Task: estimate the GGA-PBEsol result for (111)-oriented silicon with a mixed monolayer (⅓ CF3, ⅔ P) under an applied strain of +3%.
Answer: surface grafting energy 0.416 eV per site

Task: estimate the VASP (PBE) result for ⅓ CF3 + ⅓ CH3 + ⅓ P on Si(111) at −0.5% strain.
Answer: surface grafting energy 0.276 eV per site, ionization energy I 5.29 eV and electron affinity 4.77 eV

Q: What does our DFT code (LDA) give for C-face 3C-SiC(111) terminated with 2/3 ML CN and 1/3 ML P under +2.5% strain?
A: The surface grafting energy is 0.0377 eV per site, the ionization energy I is 10.2 eV and the electron affinity is 9.04 eV.

Q: What does our DFT code (LDA) give for the −0.5% strained Si-terminated 3C-SiC(111) surface functionalized with ⅔ CN and ⅓ CH3?
A: The surface grafting energy is 0.161 eV per site, the ionization energy I is 9.13 eV and the electron affinity is 7.85 eV.

Task: estimate the GGA-PBEsol result for CH3/Br-modified Si(111) (θ_CH3 = 2/3, θ_Br = 1/3).
Answer: surface grafting energy -0.0461 eV per site

Task: estimate the DFT code (LDA) result for C-face 3C-SiC(111) terminated with 2/3 ML NC and 1/3 ML As under +3% strain.
Answer: surface grafting energy 0.338 eV per site, ionization energy I 9.74 eV and electron affinity 8.61 eV

Task: estimate the DFT code (LDA) result for F on Si(111).
Answer: surface grafting energy -0.843 eV per site and ionization energy I 6.67 eV

Task: estimate the DFT code (LDA) result for the 1:1:1 F/N/OH-terminated Ge(111) surface (ε = +1%).
Answer: surface grafting energy 1.03 eV per site, ionization energy I 5.54 eV and electron affinity 5.54 eV

Task: estimate the VASP (PBE) result for NC/N-modified Ge(111) (θ_NC = 2/3, θ_N = 1/3).
Answer: surface grafting energy 0.945 eV per site, ionization energy I 7.78 eV and electron affinity 7.78 eV

Task: estimate the GGA-PBEsol result for ⅔ CN + ⅓ Sb on the Si face of 3C-SiC(111) at −0.5% strain.
Answer: surface grafting energy 0.442 eV per site

Q: What does GGA-PBEsol give for the Si face of 3C-SiC(111) with 2/3 ML of F and 1/3 ML of Cl?
A: The surface grafting energy is -0.951 eV per site.

Q: What does GGA-PBEsol give for the 1:1:1 H/I/SiH3-terminated Si(111) surface (ε = −2.5%)?
A: The surface grafting energy is -0.298 eV per site.

Q: What does GGA-PBEsol give for the (111) surface of diamond strained by +2% and fully terminated with equal numbers of chlorine, fluorine and hydrogen atoms?
A: The surface grafting energy is 0.819 eV per site.

Task: estimate the DFT code (LDA) result for ⅓ F + ⅓ H + ⅓ NH2 on the Si face of 3C-SiC(111).
Answer: surface grafting energy -0.601 eV per site, ionization energy I 5.55 eV and electron affinity 4.24 eV

Task: estimate the DFT code (LDA) result for strained Ge(111) (−2%) functionalized with ⅔ monolayer of F and ⅓ monolayer of N.
Answer: surface grafting energy 0.772 eV per site, ionization energy I 6.36 eV and electron affinity 6.36 eV

Task: estimate the GGA-PBEsol result for the 1:1:1 Br/Cl/NC-terminated Si(111) surface (ε = +1%).
Answer: surface grafting energy -0.544 eV per site

Task: estimate the DFT code (LDA) result for CF3-terminated Ge(111) at a strain of −0.5%.
Answer: surface grafting energy 0.796 eV per site, ionization energy I 5.73 eV and electron affinity 5.73 eV

Task: estimate the GGA-PBEsol result for ⅔ CF3 + ⅓ CH3 on Ge(111) at +1% strain.
Answer: surface grafting energy 0.693 eV per site